Crystal, Space group, Case, experimental value, Functional, Result
MoGeSi, Cmcm, +1% biaxial strain in the (010) plane, -, PBE, lattice parameter along the a axis 4.686 Å; lattice parameter b 8.041 Å; cell length c 4.681 Å; D_calc 7.405 g cm⁻³; average nearest-neighbor distance 2.642 Å; d_min(Mo–first shell) 2.669 Å
Ga3AlAs4, Pmm2, -, -, PBEsol, lattice parameter along the a axis 4.024 Å; lattice parameter b 8.053 Å; cell length c 5.680 Å; D_calc 4.834 g cm⁻³; average nearest-neighbor distance 2.461 Å
chalcopyrite magnesium silicon nitride, -, uniaxial [001] strain of +0.8%, "unstrained MgSiN2 (Pna21): density = 3140 kg/m³ (ceramic, 300 K)", PBE, lattice parameter along the a axis 4.614 Å; cell length c 8.146 Å; D_calc 3.079 g cm⁻³; average nearest-neighbor distance 1.851 Å; d_min(N–first shell) 1.765 Å; maximum first-shell bond length around nitrogen 1.765 Å
Cs2CdS2O6, R-3m, at 3 GPa, -, PBEsol, lattice parameter along the a axis 5.572 Å; cell length c 19.93 Å; D_calc 5.004 g cm⁻³; average nearest-neighbor distance 1.887 Å; d_min(O–first shell) 1.549 Å; maximum first-shell bond length around oxygen 1.549 Å